We ran r²SCAN+rVV10 on dicopper tin trisulfide (space group Cc, no. 9) (ε_biax = -3% in the (001) plane) and found that its calculated energy band gap is 0.00 eV.